Simulation summary

gas-phase ligand exchange Rh(EtCp)(cod) + Al(CH3)3 → Rh(CH3)(cod) + Al(EtCp)(CH3)2, cod: 1,5-cyclooctadiene by ωB97X-D3(BJ) -> Rh-C distance (new bond in the first product) 2.03 Å, Rh-C Mayer bond order (new bond in the first product) 0.95, Hirshfeld charge on the Rh in the first product 0.34 e, Al-C distance (new bond in the second product) 2.25 Å, Al-C Mayer bond order (new bond in the second product) 1.87, Hirshfeld charge on the Al in the second product 0.48 e
gas-phase ligand-exchange TS for Rh(CH$_2$CHCH$_2$)$_3$ + TiCl$_4$ → Rh(CH$_2$CHCH$_2$)$_2$Cl + Ti(CH$_2$CHCH$_2$)Cl$_3$, 2-step reaction in the singlet state, step 1 by ωB97X-D3(BJ) -> Rh-C distance (bond that the reaction breaks) 2.31 Å, Rh-C Mayer bond order (bond that the reaction breaks) 0.90, Ti-Cl distance (bond that the reaction breaks) 2.28 Å, Ti-Cl Mayer bond order (bond that the reaction breaks) 0.95, Rh-Cl distance (bond that the reaction forms) 3.15 Å, Rh-Cl Mayer bond order (bond that the reaction forms) 0.12